Relaxed structures from a DFT study of the reaction Rh(CH2CHCH2)(CO)2* → Rh(CH2CHCH2)(CO)* + CO* on Rh(111) precovered with 7.9 O per nm²

They can include metastable forms and reference structures, such as a clean host or a free molecule. Learned potentials proposed many of the starting structures, and made any amorphous part.

A slab (O8Rh64), relaxed in rev-vdW-DF2 with the first 32 atoms held:
72
Lattice="10.7803 0 0 -5.3901 9.336 0 0 0 25" pbc="T T F"
Rh 0 1.556 6
Rh 2.695 1.556 6
Rh 5.39 1.556 6
Rh 8.085 1.556 6
Rh -1.347 3.89 6
Rh 1.347 3.89 6
Rh 4.043 3.89 6
Rh 6.738 3.89 6
Rh -2.695 6.224 6
Rh 0 6.224 6
Rh 2.695 6.224 6
Rh 5.39 6.224 6
Rh -4.043 8.558 6
Rh -1.348 8.558 6
Rh 1.348 8.558 6
Rh 4.043 8.558 6
Rh 1.347 0.778 8.2
Rh 4.043 0.778 8.2
Rh 6.738 0.778 8.2
Rh 9.433 0.778 8.2
Rh 0 3.112 8.2
Rh 2.695 3.112 8.2
Rh 5.39 3.112 8.2
Rh 8.085 3.112 8.2
Rh -1.347 5.446 8.2
Rh 1.347 5.446 8.2
Rh 4.043 5.446 8.2
Rh 6.738 5.446 8.2
Rh -2.695 7.78 8.2
Rh 0 7.78 8.2
Rh 2.695 7.78 8.2
Rh 5.39 7.78 8.2
Rh 4.042 2.344 10.34
Rh 9.432 2.332 10.334
Rh 1.344 6.999 10.341
Rh 6.737 7 10.343
Rh 0.004 -0.001 10.38
Rh 8.089 -0.001 10.38
Rh 1.347 2.345 10.357
Rh 6.74 2.344 10.358
Rh -2.68 4.675 10.397
Rh -0.013 4.676 10.399
Rh 2.687 4.681 10.388
Rh 5.402 4.681 10.392
Rh -1.348 6.988 10.394
Rh 4.044 6.991 10.381
Rh -2.694 9.327 10.378
Rh 0.003 9.328 10.375
Rh 2.741 1.587 12.515
Rh 5.338 1.59 12.517
Rh 4.039 3.86 12.523
Rh 0.031 1.546 12.558
Rh 8.045 1.548 12.553
Rh 1.385 3.843 12.644
Rh 6.688 3.844 12.641
Rh -4.032 8.633 12.635
Rh -1.349 8.624 12.612
Rh 1.334 8.635 12.636
Rh 4.037 8.661 12.604
Rh -1.352 3.87 12.701
Rh -2.682 6.207 12.722
Rh -0.026 6.2 12.712
Rh 2.713 6.215 12.671
Rh 5.359 6.202 12.673
O -0.012 7.866 13.847
O 2.715 7.864 13.831
O 5.365 7.855 13.822
O 0.05 2.985 13.868
O 8.025 2.983 13.866
O 1.391 5.384 13.875
O 6.686 5.381 13.88
O -2.686 7.875 13.855
